In3PAsSb (space group Pm) | PW91 | volume: 30.9 Å³ per atom